r2SCAN, initial state alone gives Ag2TiO3 (silver titanate) (C2/c, no. 15) (element: Ag) a mean initial-state estimate of the Ag 3d5/2 binding energy of 366.03 eV and a range of the initial-state estimates of Ag 3d5/2 over the sites of 0.74 eV.